| compound | space group | system | method | result |
|---|---|---|---|---|
| rhombohedral LiNbF$_{6}$ | R$\bar{3}$, rhombohedral | - | G0W0 from r2SCAN | calculated G₀W₀ quasiparticle band gap 9.77 eV |
| rhombohedral Fe$_{3}$ZnC | R$\bar{3}$m, rhombohedral | - | r²SCAN | mass density 7.18 g/cm³; energy above the convex hull of competing phases 97 meV per atom; cohesive energy (E$_{coh}$) 4.53 eV per atom; density of states at the Fermi energy 0.34 per eV per atom |
| tetragonal CsThIr$_{3}$Si$_{3}$ | P4/nmm, tetragonal | (001) surface plane | r2SCAN+rVV10 | γ$_{surf}$ 0.11 J m-2 |
| NiWO4 | P2/c | (010) surface | r2SCAN+U | χ (semilocal DFT) 3.80 eV; ionization potential (semilocal DFT) 6.95 eV |
| monoclinic NaSiSe$_{2}$ | P2/m, monoclinic | - | the study of doping limits (r2SCAN+rVV10, against HSE06's band edges) | E$_{pin}$(p-type) − E$_{VBM}$ 0.08 eV; E$_{C}$ − E$_{F}$ at the n-type doping limit 0.20 eV; lesser of the p-type doping limit above E$_{V}$ and the n-type doping limit below E$_{C}$ 0.08 eV |
| orthorhombic CuAl$_{2}$VN$_{4}$ | Pmn2$_{1}$, orthorhombic | - | r²SCAN | atomic volume 10.8 Å³/atom |
| CuZr2O5 | P-1 | - | r2SCAN+U+rVV10 | magnetic moment 0.00 Bohr magnetons per atom |
| Ni5AlGe3 | P63/mcm | (0001) surface, no spin | r²SCAN | γ$_{surf}$ 1.05 J m-2 |
| rhombohedral ordered Mg$_{0.5}$Hg$_{0.5}$Te | R$\bar{3}$m, rhombohedral | - | r2SCAN+rVV10 | mass density 7.32 g/cm³; energy above the convex hull of competing phases 147 meV per atom; cohesive energy (E$_{coh}$) 2.34 eV per atom; density of states at the Fermi energy 0.46 per eV per atom |
| hexagonal W$_{2}$RuN | P6$_{3}$/mmc, hexagonal | - | r²SCAN | mass density 16.01 g/cm³; energy above the convex hull of competing phases 180 meV per atom; cohesive energy (E$_{coh}$) 6.83 eV per atom; density of states at the Fermi energy 0.55 per eV per atom |
| rhombohedral Fe$_{9}$Sn$_{7}$ | R$\bar{3}$m, rhombohedral | - | r²SCAN | atomic volume 17.2 Å³/atom |
| tetragonal ordered K$_{0.5}$Na$_{0.5}$LaVO$_{4}$ | P4mm, tetragonal | - | r²SCAN | maximum on-site magnetic moment 0.67 μB; magnetisation μ$_{0M}$ 0.00 T; energy of the lowest non-ferromagnetic order relative to the ferromagnetic state -70 meV per magnetic atom |
| tetragonal CuAlI$_{4}$ | I$\bar{4}$, tetragonal | H interstitial | the study of a defect in DD-RSH-CAM (with r2SCAN's lattice and size correction) | E$_{C}$ − E$_{D}$ (DD-RSH-CAM) 3.02 eV; DD-RSH-CAM acceptor ionisation energy of the defect, measured from the valence band edge 2.58 eV; depth of the deepest CTL from the closest band edge (DD-RSH-CAM functional) 2.58 eV; H⁺ interstitial formation energy for E$_{F}$ at the top of the valence band (DD-RSH-CAM, chemical potential set by H$_{2}$ gas) 0.00 eV |
| KVTeO5 | P21/c | - | r2SCAN+rVV10 | formation energy from the elements -2.04 eV per atom |
| tetragonal CsIr$_{2}$Si$_{2}$ | I4/mmm, tetragonal | - | r2SCAN+rVV10 | G 36 GPa; Young's modulus E 87 GPa |
| monoclinic PbLu$_{5}$Y$_{6}$O$_{18}$ | Pm, monoclinic | - | r²SCAN | formation energy from the elements -3.56 eV per atom |
| tetragonal AgBiOS | P4/nmm, tetragonal | - | r²SCAN | mass density 8.48 g/cm³; energy above the convex hull of competing phases 11 meV per atom; cohesive energy (E$_{coh}$) 3.44 eV per atom |
| triclinic Nb$_{4}$O$_{9}$(O$_{2}$) | P1, triclinic | - | HSE | calculated min. direct gap 3.76 eV; calculated SOC-corrected band gap 3.59 eV |
| rhombohedral SrGeF$_{6}$ | R$\bar{3}$, rhombohedral | - | r²SCAN | atomic volume 12.2 Å³/atom |
| half-Heusler ZrCoSb | - | (110) surface plane | RPBE | DFT (RPBE) adsorption energy for H* -0.87 eV |
| rhombohedral RbSc$_{2}$Hf$_{5}$N$_{8}$ | R$\bar{3}$m, rhombohedral | - | r²SCAN | elongation of the Wulff polyhedron 1 |
| tetragonal CuMg$_{2}$O$_{3}$ | P4/nmm, tetragonal | - | r2SCAN+U+rVV10 | formation energy from the elements -2.24 eV per atom |
| trigonal Cd$_{3}$Al$_{7}$B$_{12}$ | P3m1, trigonal | - | r²SCAN | elongation of the Wulff polyhedron 1; flatness of the Wulff polyhedron 5.38; proportion of the equilibrium particle surface occupied by the dominant facet type 72 %; mean surface energy of the equilibrium morphology 0.62 J m-2 |
| triclinic RbKSi$_{4}$O$_{9}$ | P$\bar{1}$, triclinic | - | r²SCAN | atomic volume 17.8 Å³/atom |